DFT results

compound; case; method; remark; result
the reaction Ru(hfac)2(CO)2* → Ru(CF3C(O)CC(CF3)O)(hfac)(CO)2* + H* on Ru(0001) precovered with 15.7 Zn per nm²; 1.59 nm² cell, hfac: hexafluoroacetylacetonate; rev-vdW-DF2; "this method missed its lab check on clean surfaces' barriers; the barrier may be too high, as the path starts above the reactants' lowest state"; "energy barrier for the surface reaction from the adsorbed initial state 2.57 eV; apparent activation energy relative to the gas-phase reactant 2.12 eV"
the reaction BH3* → BH2* + H* on Mo(321) precovered with 3.6 N(CH3)2 per nm²; 1.11 nm² cell; RPBE//rev-vdW-DF2; -; "energy barrier for the surface reaction from the adsorbed initial state 0.02 eV; E_TS(covered) − E_TS(clean), both relative to the gas phase 0.38 eV"
CH2CHCC* → CHCHCC* + H* on Rh(100); -; r2SCAN+rVV10//rev-vdW-DF2; the same calculation in rev-vdW-DF2 missed its lab check; energy barrier for the surface reaction from the adsorbed initial state 0.38 eV
SiI* → I* + Si* on Co/Si-terminated CoSi2(110); -; RPBE//rev-vdW-DF2; -; energy barrier for the surface reaction from the adsorbed initial state 0.72 eV
reaction Ir(C2H4)2(acac)* → Ir(CH3C(O)CC(CH3)O)(C2H4)2* + H* on Ir(111) precovered with 11.2 Al per nm²; 1.61 nm² cell, acac: acetylacetonate; RPBE//rev-vdW-DF2; "the surface itself rearranges; an adsorbed state may be short-lived; the barrier may be too high, as the path starts above the reactants' lowest state; the search may have missed a lower arrangement of the layer"; energy barrier for the surface reaction from the adsorbed initial state 1.94 eV
the reaction Cu(hfac)(cod)* → Cu(cod)* + hfac* on Al-terminated θ-CuAl2(001) precovered with 1.6 hfac per nm²; 1.83 nm² cell, cod: 1,5-cyclooctadiene, hfac: hexafluoroacetylacetonate; RPBE//rev-vdW-DF2; "the surface itself rearranges; the layer rearranges into a higher form than its reference, and a lower one may exist; an adsorbed state may be short-lived; it may split as it lands; the barrier may be far too high, as the path may not begin at the reactant's lowest pose; the reactant is unbound in this method, so this means little"; energy barrier for the surface reaction from the adsorbed initial state 0.80 eV
the reaction NiCp(NO)* → Ni(NO)* + (Cp)* on Ni/Si-terminated NiSi(111) precovered with 2.6 N(CH3)2 per nm²; 1.16 nm² cell; r2SCAN+rVV10//rev-vdW-DF2; "the same calculation in rev-vdW-DF2 missed its lab check on clean surfaces' barriers; the layer rearranges into a higher form than its reference, and a lower one may exist; an adsorbed state may be short-lived; the path may rise further; only an estimate, as no saddle converged"; energy barrier for the surface reaction from the adsorbed initial state 1.69 eV